Computed values

| Crystal | Symmetry | Method | Remark | Result |
|---|---|---|---|---|
| ordered Mg<sub>0.25</sub>Zn<sub>0.25</sub>Cd<sub>0.5</sub>Te | Cm, No. 8 | DFT-PBEsol | - | m<sub>h</sub>* (harmonic average over directions) 0.226 mₑ; arithmetic mean of the Voigt and Reuss shear moduli 15.09 GPa; Hill Young's modulus E<sub>H</sub> 40.39 GPa; largest normal-mode wavenumber at the simulation cell's Brillouin-zone center 258.1 cm⁻¹; mixing energy relative to MgCdTe<sub>2</sub> and ZnCdTe<sub>2</sub> in the Cm structure 5.405 meV atom⁻¹; Poisson's ratio (Hill) 0.338 |
| SrHfSe<sub>3</sub> | P-1, No. 2 | DFT (r2SCAN) | doubtful | m<sub>h</sub>* (harmonic average over directions) 0.511 mₑ |
| FrLiZnTeSe | C222<sub>1</sub>, No. 20 | r²SCAN+SOC | - | m<sub>h</sub>* (harmonic average over directions) 0.474 mₑ |
| ordered Cs<sub>0.5</sub>K<sub>1.5</sub>AuBi | Pm, No. 6 | MGGAC | doubtful | m<sub>h</sub>* (harmonic average over directions) 0.978 mₑ |
| CaSnSeO<sub>6</sub> | P312, No. 149 | r²SCAN+rVV10 | - | m<sub>h</sub>* (harmonic average over directions) 3.820 mₑ |
| K<sub>2</sub>Al<sub>2</sub>P<sub>2</sub>S | C2/m, No. 12 | EV93 | - | m<sub>h</sub>* (harmonic average over directions) 0.626 mₑ |
| NaCu<sub>2</sub>PSeS<sub>3</sub> | Cm, No. 8 | DFT-PBEsol | doubtful | m<sub>h</sub>* (harmonic average over directions) 0.684 mₑ |
| Rb4ZnP2 | R-3m | DFT (r2SCAN) | - | m<sub>h</sub>* (harmonic average over directions) 2.034 mₑ |
| GaGeP | P3m1, No. 156 | DFT (LDA) | - | m<sub>h</sub>* (harmonic average over directions) 0.125 mₑ |
| YAgS<sub>2</sub> | P-42<sub>1</sub>m, No. 113 | r²SCAN+D3(BJ) | - | m<sub>h</sub>* (harmonic average over directions) 0.658 mₑ |
| AlVO<sub>4</sub> | Cmcm, No. 63 | DFT-PBEsol | - | m<sub>h</sub>* (harmonic average over directions) 1.876 mₑ; arithmetic mean of the Voigt and Reuss shear moduli 70.25 GPa; Hill Young's modulus E<sub>H</sub> 174.7 GPa; Poisson's ratio (Hill) 0.243; isotropic aggregate V<sub>P</sub> 7.545 km/s |
| CsNaHgSe2 | I-4m2 | DFT (r2SCAN) | - | m<sub>h</sub>* (harmonic average over directions) 0.423 mₑ |
| Cs2GeCl4Br2 | I4/mmm | DFT-PBEsol | doubtful | m<sub>h</sub>* (harmonic average over directions) 1.382 mₑ |
| Ca4SeSF4 | C2/m | DFT-PBEsol | doubtful | m<sub>h</sub>* (harmonic average over directions) 0.984 mₑ |
| Bi<sub>3</sub>SbSe<sub>4</sub>Te<sub>2</sub> | Cm, No. 8 | r²SCAN+D3(BJ) | - | m<sub>h</sub>* (harmonic average over directions) 0.317 mₑ; largest normal-mode wavenumber at the simulation cell's Brillouin-zone center 178.6 cm⁻¹; mixing energy relative to Sb<sub>2</sub>Se<sub>2</sub>Te and Bi<sub>2</sub>Se<sub>2</sub>Te in the R3m structure 7.098 meV atom⁻¹ |
| Sr<sub>2</sub>PtO<sub>4</sub> | Cmmm, No. 65 | SG4 | - | m<sub>h</sub>* (harmonic average over directions) 1.429 mₑ |
| Cs2Ca2SbBi | P4mm | AK13 | doubtful | m<sub>h</sub>* (harmonic average over directions) 5.378 mₑ |
| AgLiCdO<sub>2</sub> | C2/m, No. 12 | MGGAC | doubtful | m<sub>h</sub>* (harmonic average over directions) 0.380 mₑ |
| Pt2AsP3 | P21 | DFT-PBEsol | - | m<sub>h</sub>* (harmonic average over directions) 0.207 mₑ; arithmetic mean of the Voigt and Reuss shear moduli 115.8 GPa; Hill Young's modulus E<sub>H</sub> 287.4 GPa; largest normal-mode wavenumber at the simulation cell's Brillouin-zone center 467.9 cm⁻¹; Poisson's ratio (Hill) 0.241; isotropic aggregate V<sub>P</sub> 5.926 km/s |
| Na<sub>2</sub>TlInCl<sub>4</sub> | P2/m, No. 10 | mTASK | - | m<sub>h</sub>* (harmonic average over directions) 1.458 mₑ |
| K2Li2ThS4 | C2/m | optB86b-vdW | doubtful | m<sub>h</sub>* (harmonic average over directions) 4.413 mₑ |
| GaAlNP | Pmc21 | DFT (r2SCAN) | - | m<sub>h</sub>* (harmonic average over directions) 0.478 mₑ |
| ordered Ga<sub>0.2</sub>Al<sub>0.8</sub>Sb | I-4, No. 82 | DFT (r2SCAN) | - | m<sub>h</sub>* (harmonic average over directions) 0.177 mₑ |
| Au<sub>3</sub>AlGa<sub>2</sub>Se<sub>6</sub> | C2/m, No. 12 | DFT (r2SCAN) | doubtful | m<sub>h</sub>* (harmonic average over directions) 0.484 mₑ |